Computed values

RbLiMgCl4 (space group I4mm) was studied in DFT (PBEsol), where its volume equals 26.7 Å³ per atom.

Within DFT (r2SCAN), PSN (space group P4/mmm, #123) is found to have a lowest zone-center optical phonon frequency (negative if imaginary) of -212.9 cm⁻¹.

Within hybrid DFT (HSE06), InScSe2 (space group R-3m, #166) is found to have a calculated smallest direct gap of 1.333 eV.

K6PbGeSe6 (space group Cm) was studied in DFT (PBEsol), where its calculated energy gap equals 1.17 eV.

Within SOGGA11, BiCaBaAsO6 (space group R3, #146) is found to have a calculated smallest direct gap of 2.641 eV.

Within hybrid DFT (HSE06), Al2LiNaTe4 (space group I-4, #82) is found to have a calculated energy gap of 3.26 eV.

Within hybrid DFT (HSE06), ZrKO3 (space group C2/m, #12) (remark: doubtful: two programs disagree under PBEsol) is found to have a unit-cell parameter a of 11.14 Å.

Within DFT (PBEsol), cadmium zirconate (space group Pnma, #62) (remark: doubtful) is found to have an orientationally averaged effective hole mass (harmonic average) of 4.341 mₑ.